Within RPBE on r2SCAN geometries, Pt at an Ti site in a-TiN (mean over sites) (remark: not checked against measurements; a learned potential made the glass) is found to have a substitutional energy with respect to bulk platinum and bulk titanium of 2.98 eV.
Within RPBE//rev-vdW-DF2, CH3O adsorbed on Si-terminated ZrSi2(021) (axes c < a < b) (remark: the same calculation in rev-vdW-DF2 missed its lab check) is found to have a formation energy relative to CH₄(g), H₂O(g) and H₂(g) of 0.24 eV.
Within transition-state theory on optB88-vdW//r2SCAN+rVV10, the reaction O-H* + Hf(MeCp)2Me(OMe) → O-Hf(MeCp)2(OMe)* + CH4 (Hf(MeCp)2Me(OMe) = methoxo(methyl)bis(methylcyclopentadienyl)hafnium) on a-Al₂O₃ (7.2 OH/nm²) (2.22 nm² cell, gas at 10 Pa) (remark: r2SCAN+rVV10 missed its lab check on sticking probabilities; includes a rearrangement of the surface; one patch of a glass that a learned potential made; the slab has a lower form) is found to have a log10 of the site-normalized net reaction rate in s⁻¹ at 150 °C, with competing channels neglected of 4.0, a log10 of the site-normalized net reaction rate in s⁻¹ at 250 °C, with competing channels neglected of 2.8, a log10 of the site-normalized net reaction rate in s⁻¹ at 350 °C, with competing channels neglected of 1.4 and a log10 of the site-normalized net reaction rate in s⁻¹ at 450 °C, with competing channels neglected of 0.5.
NH2 adsorbed on GaN(0001), with OH on three in four of the top Ga atoms and H2O on the rest (coverage 0.95 per nm², intact) was studied in r2SCAN+rVV10 (remark: the slab has an unscreened polarization field; the surface is metastable, as it has a lower form), where its shortest H-bond distance r(H···N), surface O-H donor equals 1.73 Å and its largest Δd(N-H) on adsorption equals -0.005 Å.
Hf in place of one Mo atom 2.3 Å below the stepped Mo(321) surface was studied in BEEF-vdW on rescaled rev-vdW-DF2 geometries (remark: the same calculation in rev-vdW-DF2 missed its lab check on pure metals), where its substitution energy E_sub (Hf on the Mo site, elemental solid reference states) equals -0.42 eV and its segregation energy ΔE_seg referenced to a like site 4.0 Å beneath the surface (negative values favour this site) equals 0.00 eV.
Within optB88-vdW//rev-vdW-DF2, the surface step Al(Me-amd)I2* → AlI₂* + Me-amd* on the Al/Co-terminated CoAl(110) surface (Me-amd: N,N'-dimethylacetamidinate) (remark: the same calculation in rev-vdW-DF2 missed its lab check; an adsorbate has partly split; close to its periodic image, so may depend on the cell's size; only an estimate, as no saddle converged; further bonds break past the saddle) is found to have an intrinsic activation energy of the surface step, from the adsorbed reactant of 2.68 eV.
Within DFT-LDA, zinc blende AlN with Ca on 33.3% of the cation sites and Ta on 16.7% of the cation sites (stress-free, one quasi-random Al24Ca16Ta8N48 cell) (remark: not checked against measurements) is found to have an energy difference from the wurtzite phase, E − E_wurtzite of 76.0 meV per formula unit.
CsK₂ (P6₃/mmc, hexagonal) (r2SCAN structure) was studied in r2SCAN with spin–orbit coupling + Boltzmann transport with a constant mean free path (remark: the same calculation in r2SCAN missed its lab check), where its effective carrier density derived from the magnitude of the averaged Hall coefficient at 295 K equals 1.36 ×10²² cm⁻³ and its carrier Hall mobility normalised to a mean free path of 1 nm at 295 K equals 1.24 cm²/(V s).
Within GGA-PBEsol, the band of the antisymmetric deformation of CH3 bonded to Ru and Si (the lower in wavenumber of 2 such; 2 modes per cell) at the reacting site before the step Cl* + SiMe3* → SiMe3Cl (earlier: SiMe3Cl dissociates at its bond to Cl) on bare Ru(0001) (1.0 nm² cell) (remark: such values missed their lab check in r2SCAN+rVV10) is found to have a harmonic band position averaged over modes with intensities as weights of 1223 cm^-1.
The reaction Si-H* + SiH3Cl → Si-SiH2Cl* + H2 on H-capped silicon (100)-(2×1) surface, one H on each atom of the dimers (1.18 nm² cell) was studied in rev-vdW-DF2//r2SCAN+rVV10 (remark: not checked against measurements), where its final-state energy with products adsorbed, relative to reactants at infinite separation equals -0.31 eV, its ΔE, separated reactants → separated products equals -0.27 eV and its E_des of the gaseous product equals 0.04 eV.
Within rev-vdW-DF2, TaHF₄_ads → TaF₄_ads + H_ads on aluminum-terminated Al₃Ta(110) (remark: this method puts whole depositions too far uphill) is found to have a ΔE_rxn (species adsorbed separately) of 0.30 eV.
the reaction IrCp(CO)2* + O* → IrCp(CO)* + CO2* on Ir(211) was studied in optB88-vdW//rev-vdW-DF2 (remark: this method puts whole depositions too far uphill; a pose with a barely broken bond is lower), where its ΔE_rxn (species adsorbed separately) equals 0.58 eV.
An O atom (bonded to 4 In; 3.23 Å from the defect) at an O vacancy holding two H (charge 0; as two H on metals; the missing O was bonded to 4 In; nearest metals In at 2.0 Å, In at 2.2 Å, In at 2.3 Å, In at 2.6 Å and In at 3.7 Å) in a-In₂O₃ was studied in LAK on r2SCAN geometries (remark: such values missed their lab check; a learned potential made the glass), where its NQCC C_Q for ¹⁷O equals -2.63 MHz.
Within r2SCAN + Landauer transport, the hcp Ru(0001)/CrB-type ZrAl(001) interface (listed from the bottom up, matched at 8:3 surface cells, strained by up to 2.8%, each crystal's close-packed rows turned from the last one's by 9°) (remark: this method missed its lab check on sharp joins of pure metals; an idealized interface) is found to have a specific resistance of 2.60 fΩ m², a mean electron reflection probability for incidence from the lower Ru of 85.5 %, a mean interface reflection probability for electrons from the upper ZrAl of 38.5 % and a Landauer conductance per unit area of 0.2390 ×10¹⁵ S/m².
Within rev-vdW-DF2, the reaction Ti(N(CH3)2)2(NH3)(Cp)* → Ti(N(CH3)2)2(Cp)* + NH3* on N/Ti-terminated TiN(100) (remark: this method missed its lab check) is found to have an intrinsic activation energy of the surface step, from the adsorbed reactant of 0.07 eV.
The reaction O-Hf(C5H5)(NMe2)2* + H2O → O-Hf(C5H5)(NMe2)(OH)* + HNMe2 (co-reactant's ligand exchange; following O-H* + HfCp(NMe2)3 → O-Hf(C5H5)(NMe2)2* + HNMe2; the grafted Hf is bonded to two O of the surface) on hydroxylated m-HfO₂(1̄11), OH_t = 2.3 nm⁻² and OH_br = 2.3 nm⁻² (t = terminal, br = bridging) (1.31 nm² cell) was studied in ωB97M-V//r2SCAN+rVV10 (remark: not checked against measurements; includes a rearrangement after desorption), where its desorption energy of the gas-phase product equals -0.99 eV.
Within CCSD(T)//ωB97X-D3(BJ), the gas-phase dissociative ionization e⁻ + AlMe2(NSi2H6) → AlMe(NSi2H6)⁺ (rearranged) + CH3 + 2 e⁻ (remark: not checked against measurements) is found to have a 0 K thermochemical limit for the reaction of 9.70 eV.
gaseous SnMe2F⁺ (singlet, cation of: fluorodimethyltin) was studied in ωB97X-D3(BJ), where its Sn(center)–C(ligand) distance equals 2.088 Å, its Sn–F distance equals 1.885 Å, its θ_C-Sn-C equals 145 deg and its angle subtended at Sn by C and F equals 108 deg.
(111)-oriented polar orthorhombic Hf₀.₅Zr₀.₅O₂ (space group Pca2_1) between short-circuited (0001)-oriented ruthenium electrodes (6 cation planes thick, ordered alloy, hcp Ru strained to fit the film, abrupt single-domain model, polarization counted from cubic fluorite, polarized from bottom to top, with one O vacancy just above cation plane 1 from the bottom (by its place in the cubic fluorite), on a site that is threefold in the bulk, one per 45 Å², neutral cell) was studied in r2SCAN+rVV10 (remark: not checked against measurements), where its uncorrected vacancy formation energy referenced to O₂ at 0 K equals 5.55 eV, its defect-induced change in total Bader electron population of the bottom electrode's host atoms equals 0.77 and its Bader electron transfer from the defect to the top electrode atoms equals 0.02.
Within rev-vdW-DF2//r2SCAN+rVV10, the reaction O-H* + SiHMe(OEt)2 → O-SiHMe(OEt)* + EtOH (first ligand exchange) on a-SiO₂ with 4.1 OH/nm² (1.45 nm² cell) (remark: r2SCAN+rVV10 missed its lab check on barriers; one patch of a glass that a learned potential made) is found to have an activation energy from the adsorbed state of 1.16 eV, an apparent activation energy (TS relative to the separated reactants) of -0.05 eV and a reverse activation energy from the adsorbed products of 1.11 eV.
vacancy-compensated Y-doped Pca2₁ HfO₂, Y on 12.5% of cation sites and vacancies on 3.12% of O sites (stress-free, one quasi-random Hf28Y4O62 cell, uniform polarization reversal through the tetragonal structure) was studied in r²SCAN (remark: the same calculation in r2SCAN+rVV10 missed its lab check; real films switch at far lower fields), where its theoretical intrinsic coercivity from the steepest slope of the polarization-reversal path, forward equals 10.0 MV/cm and its backward intrinsic coercive field (maximum-slope estimate from the switching path) equals 2.8 MV/cm.
SiFI(ads) → SiF(ads) + I(ads) on Si-terminated IrSi(011) (axes b < a < c) was studied in r2SCAN+rVV10//rev-vdW-DF2 (remark: not checked against measurements), where its ΔE_rxn (species adsorbed separately) equals 0.13 eV.
An In atom (bonded to 6 O; 3.33 Å from the defect) at an O vacancy holding one H (charge +1; as H on metal; the missing O was bonded to 2 In and 2 Ga; nearest metals Ga at 1.8 Å, Ga at 2.1 Å, In at 2.5 Å, In at 2.5 Å and Zn at 3.2 Å) in amorphous InGaZnO_x (In/Ga/Zn molar ratio 4/2/3) was studied in r²SCAN (remark: such values missed their lab check, which had only other elements; a learned potential made the glass), where its ¹¹⁵In NQCC (C_Q) equals -262 MHz and its asymmetry parameter η of the electric field gradient tensor equals 0.39.
The reaction Ga(hfac)2* + F* + Hhfac(g) → Ga(hfac)3* + HF(g) at a top Ga atom (originally bonded to 5 F) on 5-fold site on the GaF₃(011̄2) surface (2.01 nm² cell) was studied in RPBE//r2SCAN+rVV10 (remark: not checked against measurements; a state may be metastable; crowded by its periodic images), where its ΔE_rxn for the ligand-uptake step equals 1.49 eV.